Calculated properties

| formula | space group | case | functional | remark | result |
|---|---|---|---|---|---|
| HfTe2 | R-3m | sheet, 2 layers | LDA | doubtful | work function 5.00 eV |
| BiLaNi$_{2}$Sb | P4/nmm | - | MS-PBEl | doubtful: it includes the strain energy of another functional's geometry | formation energy -0.61 eV/atom |
| Fe4Al3Ge | P4/mmm | Pb substituting for Al (site 2 of 2), 1 in 12 | PBEsol | doubtful | net spin moment of the cell 6.037 μB |
| Ni$_{3}$Pd | P4/mmm | (110) surface plane, slab thickness = 5.5 Å | PBEsol | - | density of states within about 0.2 eV of the Fermi level 1.647 states/eV per atom; spin polarisation near the Fermi level -74.50 %; largest spin moment on one atom 0.808 μB |
| Co$_{5}$Mo | P$\bar{6}$2m | - | PBEsol | - | density of states within about 0.2 eV of the Fermi level 1.067 states/eV per atom; spin polarisation near the Fermi level -16.61 %; shear modulus (Hill average) 131.2 GPa; Young's modulus (Hill average) 338.7 GPa; elastic constant C11 443.9 GPa; elastic constant C12 194.3 GPa |
| MoS$_{2}$Se$_{2}$Ta | P2/m | - | r2SCAN+D3(BJ) | - | mean spacing of the layers 6.273 Å |
| CuS$_{2}$Y | P2$_{1}$2$_{1}$2$_{1}$ | - | HSE06 | - | theoretical smallest direct gap 2.109 eV |
| ordered Ta$_{0.75}$Nb$_{0.25}$P | Imm2 | - | r2SCAN | - | volume 15.8 Å³/atom |